Relaxed structures from a DFT study of an Al vacancy near the interface of pseudomorphic Al0.25Ga0.75N on GaN(0001)

They can include metastable forms and reference structures, such as a clean host or a free molecule. Learned potentials proposed many of the starting structures, and made any amorphous part.

A periodic cell (Al19Ga140N160, charge +2, net moment 1 μB), relaxed in r2SCAN:
319
Lattice="12.7344 0 0 0 11.0283 0 0 0 25.7721" pbc="T T T"
N -0.001 1.84 0.717
N 3.183 1.839 0.672
N 6.367 1.841 0.715
N 9.55 1.839 0.672
N 1.589 4.595 0.717
N 4.777 4.594 0.715
N 7.956 4.594 0.715
N 11.143 4.595 0.716
N -0.001 7.353 0.671
N 3.183 7.354 0.717
N 6.367 7.353 0.672
N 9.55 7.354 0.716
N 1.593 10.109 0.716
N 4.773 10.109 0.717
N 7.96 10.109 0.717
N 11.14 10.109 0.716
Ga 1.597 0.922 1.339
Ga 4.771 0.923 1.339
Ga 7.964 0.923 1.339
Ga 11.138 0.922 1.339
Ga 3.184 3.671 1.339
Ga 9.551 3.671 1.339
Ga 1.587 6.437 1.339
Ga 4.781 6.436 1.339
Ga 7.954 6.436 1.339
Ga 11.148 6.437 1.339
Ga 0 9.184 1.339
Ga 6.367 9.184 1.34
Ga 0 3.676 1.351
Ga 6.367 3.676 1.351
Ga 3.184 9.191 1.351
Ga 9.552 9.19 1.351
N 1.592 0.921 3.295
N 4.772 0.921 3.295
N 7.958 0.921 3.295
N 11.138 0.921 3.295
N 3.182 3.675 3.295
N 6.365 3.677 3.302
N 9.548 3.675 3.295
N 12.732 3.677 3.302
N 1.588 6.435 3.295
N 4.775 6.435 3.295
N 7.955 6.435 3.295
N 11.142 6.435 3.295
N 3.181 9.191 3.302
N 6.365 9.189 3.295
N 9.549 9.191 3.302
N 12.732 9.189 3.294
Ga 3.18 1.839 3.936
Ga 6.363 1.838 3.933
Ga 9.547 1.839 3.936
Ga 12.73 1.838 3.932
Ga 1.589 4.597 3.932
Ga 4.771 4.597 3.933
Ga 7.956 4.597 3.933
Ga 11.138 4.597 3.932
Ga 3.18 7.352 3.932
Ga 6.363 7.353 3.936
Ga 9.547 7.352 3.932
Ga 12.73 7.354 3.935
Ga 1.587 10.111 3.932
Ga 4.772 10.111 3.932
Ga 7.954 10.111 3.932
Ga 11.14 10.111 3.932
N -0.001 1.839 5.884
N 3.183 1.839 5.888
N 6.367 1.839 5.886
N 9.55 1.839 5.888
N 1.592 4.596 5.885
N 4.775 4.596 5.886
N 7.958 4.596 5.886
N 11.141 4.596 5.885
N -0.001 7.353 5.886
N 3.183 7.353 5.885
N 6.367 7.353 5.888
N 9.55 7.353 5.885
N 1.591 10.11 5.885
N 4.775 10.111 5.885
N 7.958 10.111 5.885
N 11.143 10.11 5.885
Ga 1.592 0.919 6.524
Ga 4.777 0.919 6.525
Ga 7.96 0.919 6.525
Ga 11.145 0.919 6.524
Ga 0.001 3.676 6.524
Ga 3.185 3.678 6.525
Ga 6.368 3.677 6.525
Ga 9.552 3.677 6.525
Ga 1.593 6.434 6.524
Ga 4.776 6.434 6.525
Ga 7.961 6.434 6.525
Ga 11.144 6.434 6.524
Ga 0.001 9.191 6.525
Ga 3.184 9.191 6.524
Ga 6.368 9.192 6.523
Ga 9.552 9.191 6.524
N 1.589 0.919 8.474
N 4.775 0.92 8.477
N 7.957 0.92 8.476
N 11.143 0.919 8.474
N -0.001 3.677 8.476
N 3.182 3.678 8.477
N 6.366 3.678 8.48
N 9.55 3.678 8.476
N 1.59 6.435 8.475
N 4.773 6.434 8.477
N 7.959 6.434 8.477
N 11.142 6.435 8.475
N -0.001 9.191 8.476
N 3.182 9.192 8.477
N 6.366 9.193 8.473
N 9.55 9.192 8.477
Ga 3.179 1.839 9.109
Ga 6.365 1.838 9.114
Ga 9.55 1.838 9.108
Ga 12.732 1.838 9.115
Ga 1.589 4.598 9.113
Ga 4.771 4.598 9.115
Ga 7.958 4.597 9.114
Ga 11.141 4.598 9.113
Ga 3.179 7.353 9.113
Ga 6.365 7.355 9.109
Ga 9.55 7.353 9.113
Ga 12.732 7.354 9.114
Ga 1.587 10.111 9.115
Ga 4.774 10.11 9.113
Ga 7.956 10.11 9.113
Ga 11.142 10.111 9.115
N -0.001 1.837 11.068
N 3.18 1.838 11.059
N 6.367 1.837 11.073
N 9.554 1.837 11.058
N 1.591 4.599 11.066
N 4.772 4.598 11.073
N 7.961 4.598 11.073
N 11.142 4.599 11.066
N -0.001 7.353 11.064
N 3.18 7.352 11.066
N 6.366 7.358 11.058
N 9.553 7.352 11.066
N 1.588 10.112 11.068
N 4.776 10.11 11.066
N 7.957 10.11 11.066
N 11.145 10.112 11.068
Ga 1.591 0.92 11.707
Ga 4.767 0.918 11.698
Ga 7.967 0.918 11.697
Ga 11.143 0.919 11.707
Ga 0 3.676 11.695
Ga 3.177 3.672 11.698
Ga 6.367 3.678 11.686
Ga 9.557 3.672 11.697
Ga 1.589 6.435 11.708
Ga 4.776 6.443 11.698
Ga 7.958 6.443 11.697
Ga 11.145 6.435 11.708
Ga 0 9.188 11.709
Ga 3.181 9.192 11.695
Ga 6.367 9.192 11.707
Ga 9.553 9.192 11.695
N -0.001 3.675 13.642
N 3.181 9.193 13.643
N 9.552 9.192 13.642
N 1.621 0.937 13.668
N 4.737 0.937 13.657
N 7.997 0.937 13.656
N 11.113 0.937 13.667
N 3.178 3.637 13.657
N 9.556 3.636 13.655
N 6.367 3.679 13.663
N 1.561 6.45 13.668
N 4.807 6.461 13.657
N 7.925 6.462 13.656
N 11.172 6.45 13.668
N -0.001 9.154 13.668
N 6.366 9.161 13.669
Ga 6.367 1.834 14.238
Ga 4.769 4.601 14.238
Ga 7.965 4.601 14.236
Ga -0.001 1.839 14.282
Al 3.179 1.838 14.266
Al 9.554 1.837 14.265
Ga 1.588 4.595 14.279
Ga 11.145 4.595 14.278
Al -0.001 7.352 14.271
Ga 3.18 7.356 14.279
Al 6.366 7.359 14.265
Ga 9.553 7.356 14.279
Ga 1.588 10.11 14.282
Ga 4.771 10.11 14.279
Ga 7.962 10.11 14.279
Ga 11.144 10.109 14.282
N 6.369 1.581 16.16
N 3.174 1.835 16.167
N 9.56 1.834 16.166
N -0.001 1.874 16.241
N 1.546 4.58 16.239
N 11.187 4.579 16.238
N 4.553 4.727 16.16
N 8.181 4.726 16.155
N -0.001 7.352 16.167
N 3.168 7.402 16.239
N 6.366 7.364 16.167
N 9.564 7.4 16.238
N 1.616 10.094 16.241
N 4.734 10.079 16.24
N 8 10.077 16.24
N 11.117 10.093 16.241
Al -0.001 3.67 16.848
Ga 1.579 6.438 16.849
Ga 11.153 6.437 16.849
Ga -0.001 9.181 16.849
Al 3.166 9.195 16.848
Al 9.566 9.193 16.847
Ga 1.583 0.916 16.852
Ga 4.712 0.896 16.875
Ga 8.022 0.894 16.875
Ga 11.15 0.915 16.852
Ga 3.131 3.638 16.875
Ga 9.601 3.636 16.873
Ga 4.779 6.504 16.874
Ga 7.952 6.502 16.872
Ga 6.367 9.199 16.852
N 12.732 3.674 18.737
N 3.177 9.193 18.738
N 9.554 9.192 18.737
N 1.623 0.939 18.807
N 4.731 0.932 18.814
N 8 0.932 18.814
N 11.109 0.939 18.807
N 3.171 3.634 18.814
N 9.559 3.633 18.813
N 1.556 6.451 18.805
N 4.804 6.466 18.814
N 7.926 6.465 18.812
N 11.175 6.451 18.805
N 6.366 9.154 18.807
N 12.733 9.152 18.806
N 6.363 3.675 19.002
Al 3.175 1.835 19.428
Ga 6.366 1.787 19.423
Al 9.556 1.835 19.428
Ga 12.733 1.844 19.419
Ga 1.572 4.596 19.422
Ga 4.729 4.622 19.422
Ga 8 4.621 19.418
Ga 11.159 4.596 19.421
Ga 3.169 7.368 19.421
Al 6.366 7.359 19.427
Ga 9.562 7.367 19.421
Al 12.733 7.354 19.413
Ga 1.591 10.108 19.418
Ga 4.762 10.094 19.422
Ga 7.969 10.094 19.422
Ga 11.14 10.107 19.418
N 3.181 1.838 21.309
N 9.551 1.838 21.309
N 6.365 7.354 21.308
N 12.733 7.352 21.301
N 6.366 1.866 21.379
N 12.733 1.877 21.373
N 1.555 4.577 21.374
N 4.797 4.582 21.379
N 7.932 4.581 21.376
N 11.175 4.577 21.373
N 3.18 7.392 21.373
N 9.551 7.392 21.373
N 1.622 10.091 21.373
N 4.74 10.088 21.374
N 7.992 10.088 21.374
N 11.109 10.091 21.372
Ga 1.593 0.921 21.982
Ga 4.761 0.918 21.985
Ga 7.971 0.918 21.985
Ga 11.138 0.921 21.981
Ga 3.174 3.667 21.985
Al 6.365 3.676 21.968
Ga 9.556 3.667 21.983
Al 12.732 3.675 21.981
Ga 1.581 6.438 21.98
Ga 4.778 6.446 21.984
Ga 7.953 6.445 21.983
Ga 11.15 6.438 21.979
Al 3.179 9.191 21.981
Ga 6.366 9.185 21.983
Al 9.553 9.191 21.981
Ga 12.733 9.182 21.978
N 1.624 0.939 23.935
N 4.738 0.939 23.936
N 7.992 0.939 23.936
N 11.107 0.939 23.935
N 3.181 3.637 23.936
N 9.549 3.637 23.935
N 6.365 3.677 23.863
N 12.732 3.676 23.872
N 1.555 6.454 23.934
N 4.808 6.455 23.936
N 7.923 6.454 23.935
N 11.175 6.454 23.934
N 3.181 9.191 23.872
N 6.365 9.151 23.936
N 9.549 9.191 23.872
N 12.732 9.15 23.933
Al 3.18 1.838 24.545
Ga 6.365 1.844 24.534
Al 9.55 1.838 24.545
Ga 12.732 1.843 24.536
Ga 1.585 4.595 24.536
Ga 4.778 4.593 24.534
Ga 7.952 4.593 24.534
Ga 11.145 4.594 24.536
Ga 3.18 7.357 24.536
Al 6.365 7.353 24.545
Ga 9.55 7.357 24.536
Al 12.732 7.353 24.544
Ga 1.593 10.107 24.535
Ga 4.769 10.107 24.537
Ga 7.961 10.107 24.537
Ga 11.138 10.107 24.535

A periodic cell (Al19Ga140N160, charge +1), relaxed in r2SCAN:
319
Lattice="12.7344 0 0 0 11.0283 0 0 0 25.7721" pbc="T T T"
N 0 1.84 0.715
N 3.184 1.839 0.668
N 6.367 1.841 0.71
N 9.55 1.838 0.668
N 1.591 4.594 0.714
N 4.778 4.594 0.71
N 7.956 4.594 0.71
N 11.144 4.594 0.714
N 0 7.352 0.67
N 3.184 7.354 0.714
N 6.367 7.352 0.668
N 9.55 7.354 0.714
N 1.593 10.108 0.715
N 4.774 10.109 0.714
N 7.96 10.109 0.714
N 11.141 10.108 0.715
Ga 1.596 0.922 1.339
Ga 4.77 0.923 1.338
Ga 7.963 0.923 1.338
Ga 11.137 0.922 1.339
Ga 3.184 3.67 1.338
Ga 9.55 3.671 1.338
Ga 1.586 6.436 1.339
Ga 4.78 6.435 1.338
Ga 7.954 6.436 1.338
Ga 11.148 6.436 1.34
Ga 0 9.184 1.34
Ga 6.367 9.185 1.338
Ga 0 3.676 1.351
Ga 6.367 3.676 1.35
Ga 3.183 9.19 1.351
Ga 9.551 9.191 1.351
N 1.591 0.921 3.294
N 4.771 0.921 3.293
N 7.958 0.921 3.293
N 11.138 0.921 3.294
N 3.182 3.675 3.293
N 6.365 3.677 3.3
N 9.548 3.675 3.293
N 12.732 3.677 3.302
N 1.588 6.435 3.294
N 4.775 6.435 3.293
N 7.955 6.435 3.293
N 11.142 6.435 3.295
N 3.181 9.191 3.301
N 6.365 9.189 3.293
N 9.548 9.191 3.302
N 12.732 9.189 3.295
Ga 3.181 1.839 3.935
Ga 6.365 1.838 3.931
Ga 9.548 1.839 3.935
Ga 12.732 1.838 3.931
Ga 1.591 4.597 3.931
Ga 4.772 4.596 3.931
Ga 7.957 4.597 3.931
Ga 11.139 4.597 3.932
Ga 3.182 7.352 3.932
Ga 6.365 7.353 3.934
Ga 9.548 7.352 3.932
Ga 12.732 7.353 3.935
Ga 1.589 10.11 3.932
Ga 4.774 10.111 3.931
Ga 7.956 10.111 3.931
Ga 11.141 10.111 3.932
N 3.18 1.84 5.888
N 6.364 1.839 5.886
N 9.547 1.84 5.888
N 12.731 1.839 5.886
N 1.589 4.597 5.886
N 4.772 4.597 5.886
N 7.956 4.597 5.886
N 11.139 4.597 5.886
N 3.181 7.353 5.886
N 6.364 7.354 5.888
N 9.548 7.354 5.887
N 12.731 7.354 5.889
N 1.588 10.11 5.886
N 4.773 10.111 5.886
N 7.956 10.111 5.886
N 11.14 10.111 5.887
Ga 1.588 0.92 6.522
Ga 4.773 0.92 6.522
Ga 7.955 0.92 6.523
Ga 11.14 0.92 6.523
Ga 3.18 3.678 6.522
Ga 6.364 3.678 6.521
Ga 9.547 3.678 6.523
Ga 12.731 3.677 6.523
Ga 1.589 6.434 6.523
Ga 4.772 6.435 6.523
Ga 7.957 6.435 6.523
Ga 11.139 6.435 6.524
Ga 3.18 9.192 6.523
Ga 6.364 9.193 6.522
Ga 9.548 9.192 6.523
Ga 12.731 9.192 6.524
N 1.586 0.92 8.475
N 4.772 0.92 8.476
N 7.954 0.921 8.477
N 11.138 0.92 8.477
N 3.179 3.679 8.476
N 6.363 3.678 8.478
N 9.546 3.679 8.477
N 12.729 3.678 8.479
N 1.587 6.435 8.477
N 4.771 6.435 8.477
N 7.955 6.435 8.477
N 11.138 6.435 8.478
N 3.179 9.192 8.479
N 6.363 9.193 8.477
N 9.546 9.192 8.48
N 12.729 9.192 8.478
Ga 3.177 1.839 9.108
Ga 6.362 1.84 9.113
Ga 9.546 1.84 9.11
Ga 12.73 1.838 9.114
Ga 1.587 4.598 9.113
Ga 4.77 4.597 9.113
Ga 7.955 4.598 9.113
Ga 11.137 4.598 9.114
Ga 3.179 7.353 9.114
Ga 6.363 7.355 9.11
Ga 9.546 7.353 9.115
Ga 12.73 7.354 9.114
Ga 1.586 10.111 9.115
Ga 4.772 10.112 9.114
Ga 7.953 10.112 9.115
Ga 11.139 10.112 9.116
N 3.177 1.838 11.058
N 6.362 1.839 11.07
N 9.548 1.84 11.063
N 12.73 1.836 11.07
N 1.588 4.599 11.069
N 4.769 4.598 11.07
N 7.956 4.598 11.071
N 11.135 4.599 11.071
N 3.179 7.351 11.07
N 6.365 7.357 11.062
N 9.548 7.352 11.072
N 12.73 7.353 11.068
N 1.585 10.111 11.07
N 4.774 10.112 11.07
N 7.953 10.113 11.071
N 11.141 10.112 11.072
Ga 1.588 0.92 11.708
Ga 4.766 0.923 11.704
Ga 7.957 0.924 11.706
Ga 11.137 0.921 11.71
Ga 3.177 3.672 11.702
Ga 6.363 3.679 11.698
Ga 9.546 3.675 11.707
Ga 12.729 3.676 11.697
Ga 1.587 6.435 11.71
Ga 4.775 6.438 11.704
Ga 7.953 6.437 11.707
Ga 11.14 6.436 11.711
Ga 3.18 9.192 11.698
Ga 6.364 9.192 11.711
Ga 9.547 9.193 11.7
Ga 12.731 9.189 11.71
N 12.727 3.675 13.644
N 3.18 9.191 13.645
N 9.547 9.193 13.647
N 1.614 0.934 13.668
N 4.732 0.939 13.659
N 7.989 0.942 13.663
N 11.107 0.937 13.67
N 3.172 3.634 13.656
N 9.547 3.638 13.664
N 6.359 3.679 13.654
N 1.559 6.45 13.671
N 4.807 6.459 13.659
N 7.922 6.457 13.664
N 11.168 6.451 13.672
N 6.364 9.162 13.672
N 12.73 9.153 13.67
Al 3.174 1.836 14.269
Ga 6.357 1.844 14.296
Al 9.548 1.84 14.275
Ga 12.729 1.838 14.285
Ga 1.588 4.593 14.283
Ga 4.765 4.596 14.29
Ga 7.947 4.596 14.301
Ga 11.135 4.595 14.286
Ga 3.184 7.351 14.286
Al 6.365 7.358 14.272
Ga 9.546 7.354 14.288
Al 12.731 7.351 14.273
Ga 1.587 10.107 14.285
Ga 4.771 10.115 14.286
Ga 7.956 10.117 14.289
Ga 11.14 10.11 14.286
N 6.359 1.641 16.184
N 3.17 1.831 16.168
N 9.558 1.837 16.172
N 12.732 1.869 16.244
N 1.533 4.577 16.239
N 11.192 4.581 16.242
N 4.588 4.696 16.176
N 8.137 4.701 16.19
N 0.001 7.352 16.17
N 3.174 7.397 16.242
N 6.372 7.363 16.171
N 9.572 7.415 16.244
N 1.616 10.09 16.243
N 4.731 10.073 16.243
N 8 10.083 16.245
N 11.119 10.097 16.244
Ga 1.586 6.433 16.847
Ga 11.151 6.436 16.85
Ga 6.369 9.195 16.849
Ga 1.589 0.917 16.851
Ga 4.748 0.919 16.86
Ga 7.979 0.93 16.863
Ga 11.14 0.921 16.852
Ga 3.172 3.652 16.858
Ga 9.556 3.655 16.866
Al 12.732 3.659 16.855
Ga 4.795 6.451 16.86
Ga 7.959 6.46 16.861
Ga -0.001 9.182 16.851
Al 3.171 9.194 16.853
Al 9.565 9.202 16.853
N 0.002 3.671 18.742
N 3.179 9.191 18.741
N 9.558 9.194 18.742
N 1.624 0.937 18.808
N 4.735 0.93 18.812
N 8.003 0.931 18.814
N 11.112 0.938 18.81
N 3.175 3.634 18.81
N 9.566 3.635 18.816
N 1.56 6.45 18.804
N 4.809 6.463 18.811
N 7.935 6.466 18.814
N 11.179 6.451 18.806
N 0.001 9.151 18.807
N 6.369 9.155 18.807
N 6.378 3.676 18.983
Ga 0.001 1.842 19.418
Al 3.181 1.835 19.416
Ga 6.369 1.818 19.394
Al 9.557 1.836 19.419
Ga 1.582 4.592 19.415
Ga 4.763 4.604 19.387
Ga 7.982 4.608 19.397
Ga 11.158 4.594 19.418
Al 0.003 7.352 19.411
Ga 3.179 7.361 19.414
Al 6.371 7.356 19.415
Ga 9.562 7.365 19.416
Ga 1.595 10.106 19.416
Ga 4.768 10.099 19.415
Ga 7.97 10.1 19.416
Ga 11.142 10.107 19.418
N 3.184 1.836 21.304
N 9.555 1.837 21.307
N 0.003 7.352 21.3
N 6.37 7.354 21.304
N 0.002 1.875 21.374
N 6.369 1.86 21.378
N 1.559 4.576 21.371
N 4.8 4.582 21.373
N 7.943 4.584 21.381
N 11.182 4.577 21.373
N 3.183 7.391 21.37
N 9.558 7.393 21.372
N 1.625 10.09 21.372
N 4.742 10.086 21.372
N 7.996 10.087 21.372
N 11.114 10.091 21.373
Al 6.371 3.676 21.944
Ga 1.597 0.92 21.979
Ga 4.764 0.916 21.975
Ga 7.973 0.916 21.976
Ga 11.142 0.92 21.98
Al 0.003 3.675 21.979
Ga 3.178 3.666 21.974
Ga 9.563 3.667 21.977
Ga 1.586 6.437 21.976
Ga 4.782 6.444 21.973
Ga 7.959 6.446 21.977
Ga 11.154 6.438 21.977
Ga 0.002 9.181 21.977
Al 3.182 9.189 21.977
Ga 6.369 9.185 21.977
Al 9.556 9.191 21.979
N 1.627 0.938 23.933
N 4.742 0.938 23.931
N 7.994 0.938 23.932
N 11.11 0.938 23.933
N 3.185 3.636 23.93
N 9.553 3.637 23.933
N 0.001 3.676 23.87
N 6.369 3.676 23.852
N 1.558 6.453 23.931
N 4.811 6.452 23.93
N 7.927 6.453 23.932
N 11.179 6.453 23.932
N 0.001 9.149 23.932
N 6.368 9.15 23.932
N 3.184 9.19 23.869
N 9.552 9.19 23.87
Ga 0.001 1.842 24.536
Al 3.183 1.837 24.542
Ga 6.368 1.844 24.529
Al 9.553 1.837 24.543
Ga 1.588 4.594 24.535
Ga 4.783 4.591 24.529
Ga 7.954 4.592 24.529
Ga 11.149 4.595 24.536
Al 0.001 7.353 24.545
Ga 3.183 7.356 24.534
Al 6.368 7.352 24.542
Ga 9.554 7.357 24.535
Ga 1.596 10.106 24.536
Ga 4.772 10.105 24.535
Ga 7.964 10.105 24.535
Ga 11.141 10.106 24.536

A periodic cell (Al19Ga140N160, charge -1, net moment 2 μB), relaxed in r2SCAN:
319
Lattice="12.7344 0 0 0 11.0283 0 0 0 25.7721" pbc="T T T"
N -0.001 1.84 0.713
N 3.183 1.838 0.667
N 6.367 1.841 0.707
N 9.55 1.838 0.665
N 1.589 4.595 0.713
N 4.777 4.594 0.708
N 7.956 4.594 0.707
N 11.144 4.595 0.712
N 0 7.352 0.668
N 3.183 7.354 0.713
N 6.367 7.353 0.666
N 9.55 7.354 0.711
N 1.593 10.108 0.713
N 4.773 10.108 0.712
N 7.96 10.109 0.711
N 11.141 10.108 0.713
Ga 1.596 0.922 1.337
Ga 4.771 0.923 1.334
Ga 7.963 0.923 1.333
Ga 11.136 0.922 1.336
Ga -0.001 3.676 1.348
Ga 3.184 3.671 1.334
Ga 6.367 3.676 1.345
Ga 9.549 3.671 1.333
Ga 1.586 6.436 1.337
Ga 4.78 6.436 1.334
Ga 7.953 6.435 1.333
Ga 11.147 6.436 1.336
Ga -0.001 9.185 1.337
Ga 3.183 9.19 1.348
Ga 6.367 9.185 1.335
Ga 9.55 9.19 1.347
N 1.593 0.92 3.292
N 4.773 0.921 3.29
N 7.96 0.921 3.29
N 11.139 0.92 3.292
N -0.001 3.677 3.299
N 3.183 3.675 3.291
N 6.366 3.677 3.297
N 9.55 3.675 3.29
N 1.589 6.435 3.292
N 4.776 6.434 3.29
N 7.956 6.435 3.29
N 11.143 6.435 3.292
N -0.001 9.188 3.292
N 3.183 9.19 3.299
N 6.366 9.188 3.291
N 9.55 9.191 3.299
Ga -0.001 1.838 3.931
Ga 3.183 1.839 3.934
Ga 6.366 1.838 3.929
Ga 9.549 1.839 3.933
Ga 1.592 4.596 3.931
Ga 4.774 4.596 3.93
Ga 7.959 4.596 3.929
Ga 11.14 4.596 3.93
Ga -0.001 7.353 3.935
Ga 3.183 7.352 3.931
Ga 6.367 7.352 3.933
Ga 9.55 7.352 3.93
Ga 1.59 10.11 3.931
Ga 4.776 10.11 3.93
Ga 7.957 10.111 3.93
Ga 11.142 10.11 3.931
N -0.001 1.838 5.884
N 3.182 1.839 5.886
N 6.366 1.839 5.882
N 9.55 1.839 5.885
N 1.591 4.596 5.884
N 4.774 4.596 5.883
N 7.958 4.596 5.882
N 11.141 4.596 5.884
N -0.001 7.353 5.886
N 3.183 7.352 5.884
N 6.366 7.353 5.885
N 9.55 7.353 5.883
N 1.59 10.11 5.885
N 4.774 10.11 5.883
N 7.958 10.11 5.883
N 11.142 10.11 5.884
Ga 1.59 0.919 6.525
Ga 4.775 0.919 6.525
Ga 7.957 0.92 6.525
Ga 11.141 0.919 6.526
Ga 3.183 3.677 6.526
Ga 6.366 3.677 6.525
Ga 9.549 3.677 6.525
Ga 12.733 3.677 6.526
Ga 1.591 6.434 6.526
Ga 4.774 6.433 6.526
Ga 7.958 6.433 6.525
Ga 11.141 6.434 6.526
Ga 3.183 9.191 6.526
Ga 6.366 9.192 6.524
Ga 9.549 9.191 6.526
Ga 12.733 9.191 6.527
N 1.589 0.919 8.475
N 4.774 0.92 8.474
N 7.957 0.92 8.474
N 11.141 0.919 8.475
N 3.183 3.678 8.476
N 6.366 3.677 8.476
N 9.549 3.678 8.474
N 12.732 3.677 8.478
N 1.59 6.434 8.476
N 4.774 6.434 8.476
N 7.958 6.434 8.474
N 11.141 6.434 8.476
N 3.182 9.191 8.478
N 6.366 9.192 8.473
N 9.549 9.191 8.478
N 12.732 9.191 8.477
Ga 3.182 1.838 9.116
Ga 6.366 1.839 9.121
Ga 9.549 1.839 9.118
Ga 12.732 1.837 9.121
Ga 1.591 4.596 9.12
Ga 4.775 4.596 9.122
Ga 7.958 4.597 9.122
Ga 11.139 4.596 9.121
Ga 3.182 7.352 9.12
Ga 6.367 7.355 9.117
Ga 9.549 7.352 9.121
Ga 12.732 7.352 9.12
Ga 1.589 10.11 9.121
Ga 4.776 10.111 9.12
Ga 7.956 10.112 9.121
Ga 11.141 10.111 9.121
N 3.18 1.837 11.06
N 6.366 1.838 11.068
N 9.549 1.839 11.06
N 12.732 1.836 11.071
N 1.591 4.597 11.069
N 4.774 4.597 11.071
N 7.959 4.598 11.068
N 11.138 4.598 11.069
N 3.181 7.351 11.07
N 6.367 7.357 11.061
N 9.55 7.351 11.069
N 12.733 7.352 11.068
N 1.587 10.111 11.072
N 4.777 10.111 11.069
N 7.955 10.113 11.069
N 11.143 10.112 11.071
Ga 1.592 0.921 11.716
Ga 4.774 0.922 11.721
Ga 7.958 0.923 11.723
Ga 11.136 0.922 11.718
Ga 3.182 3.672 11.711
Ga 6.371 3.675 11.717
Ga 9.546 3.675 11.722
Ga 12.73 3.677 11.707
Ga 1.59 6.434 11.718
Ga 4.779 6.438 11.712
Ga 7.955 6.435 11.722
Ga 11.14 6.433 11.721
Ga 3.184 9.192 11.706
Ga 6.367 9.192 11.721
Ga 9.547 9.191 11.709
Ga 12.731 9.188 11.718
N 12.732 3.676 13.647
N 3.181 9.189 13.647
N 9.55 9.194 13.647
N 1.617 0.935 13.671
N 4.734 0.938 13.661
N 7.993 0.942 13.663
N 11.111 0.937 13.672
N 3.18 3.635 13.661
N 9.55 3.637 13.663
N 6.37 3.676 13.654
N 1.561 6.448 13.674
N 11.171 6.45 13.674
N 4.809 6.459 13.662
N 7.923 6.462 13.662
N 6.365 9.164 13.674
N 12.732 9.152 13.673
Al 3.185 1.834 14.276
Ga 6.364 1.848 14.35
Al 9.544 1.843 14.281
Ga 12.731 1.839 14.292
Ga 1.593 4.589 14.292
Ga 4.792 4.587 14.272
Ga 7.95 4.597 14.35
Ga 11.131 4.59 14.302
Al 12.731 7.348 14.281
Ga 3.188 7.351 14.292
Al 6.372 7.358 14.278
Ga 9.543 7.353 14.302
Ga 1.591 10.106 14.29
Ga 4.774 10.119 14.301
Ga 7.959 10.123 14.303
Ga 11.138 10.11 14.293
N 6.348 1.688 16.217
N 3.17 1.822 16.171
N 9.555 1.839 16.173
N 0.001 1.87 16.249
N 1.55 4.569 16.248
N 4.569 4.715 16.171
N 8.086 4.691 16.216
N 0.004 7.35 16.174
N 3.17 7.392 16.248
N 6.375 7.369 16.172
N 9.581 7.423 16.25
N 1.615 10.088 16.247
N 11.122 10.102 16.249
N 11.201 4.573 16.25
N 4.719 10.057 16.25
N 8.011 10.078 16.252
Ga 1.592 0.914 16.849
Ga 4.777 0.914 16.845
Ga 7.944 0.943 16.842
Ga 11.129 0.931 16.849
Ga 9.524 3.68 16.842
Al 12.731 3.669 16.848
Ga 1.586 6.427 16.846
Ga 7.968 6.439 16.842
Ga 11.143 6.428 16.84
Al 3.172 9.186 16.848
Ga 6.373 9.201 16.84
Al 9.563 9.201 16.848
Ga 12.73 9.179 16.848
Ga 3.161 3.63 16.863
Ga 4.802 6.481 16.861
N 0.003 3.671 18.744
N 3.174 9.187 18.744
N 9.56 9.195 18.745
N 1.622 0.935 18.812
N 4.727 0.923 18.815
N 8.002 0.93 18.813
N 11.111 0.939 18.813
N 3.173 3.63 18.815
N 9.564 3.635 18.813
N 1.558 6.447 18.81
N 4.808 6.466 18.814
N 7.934 6.473 18.814
N 11.179 6.45 18.808
N 0 9.15 18.811
N 6.367 9.155 18.809
N 6.364 3.679 18.991
Al 3.184 1.829 19.414
Ga 6.365 1.804 19.378
Al 9.549 1.84 19.407
Ga 12.733 1.842 19.412
Ga 1.579 4.589 19.412
Ga 4.747 4.612 19.397
Ga 7.987 4.615 19.377
Ga 11.151 4.59 19.405
Al -0.001 7.35 19.406
Ga 3.177 7.361 19.411
Al 6.375 7.358 19.41
Ga 9.558 7.365 19.406
Ga 1.594 10.105 19.412
Ga 4.766 10.099 19.407
Ga 7.969 10.105 19.404
Ga 11.139 10.11 19.411
N 3.181 1.837 21.306
N 9.553 1.837 21.303
N 0.001 7.352 21.301
N 6.367 7.354 21.304
N 0 1.876 21.375
N 6.366 1.863 21.369
N 1.557 4.575 21.374
N 4.796 4.583 21.374
N 7.936 4.583 21.368
N 11.179 4.577 21.372
N 3.181 7.391 21.373
N 9.556 7.393 21.373
N 1.623 10.09 21.374
N 4.74 10.085 21.373
N 7.993 10.087 21.372
N 11.112 10.091 21.374
Al 6.369 3.675 21.944
Ga 1.596 0.922 21.973
Ga 4.769 0.919 21.968
Ga 7.966 0.921 21.965
Ga 11.136 0.923 21.971
Ga 3.18 3.667 21.972
Ga 9.552 3.67 21.965
Al 12.733 3.676 21.973
Ga 1.584 6.436 21.971
Ga 4.781 6.441 21.971
Ga 7.956 6.439 21.966
Ga 11.15 6.436 21.969
Ga -0.001 9.182 21.971
Al 3.182 9.19 21.974
Ga 6.368 9.184 21.969
Al 9.552 9.191 21.971
N 1.625 0.939 23.933
N 4.739 0.938 23.93
N 7.994 0.939 23.929
N 11.108 0.939 23.932
N 3.182 3.635 23.932
N 9.551 3.636 23.929
N 0 3.676 23.869
N 6.367 3.676 23.851
N 1.556 6.453 23.932
N 4.81 6.455 23.931
N 7.924 6.455 23.929
N 11.178 6.453 23.931
N 0 9.149 23.932
N 3.182 9.19 23.869
N 6.367 9.151 23.931
N 9.551 9.191 23.868
Ga -0.001 1.842 24.531
Al 3.183 1.837 24.539
Ga 6.367 1.845 24.521
Al 9.55 1.839 24.537
Ga 1.587 4.593 24.531
Ga 4.782 4.592 24.523
Ga 7.953 4.592 24.521
Ga 11.145 4.593 24.529
Al -0.001 7.352 24.54
Ga 3.183 7.356 24.53
Al 6.368 7.353 24.537
Ga 9.551 7.356 24.528
Ga 1.595 10.107 24.531
Ga 4.772 10.107 24.529
Ga 7.962 10.108 24.528
Ga 11.139 10.107 24.53
